1. Rb2FCl (space group #166): DFT-PBEsol (remark: without LO-TO splitting) ω_max(Γ) 188 cm^-1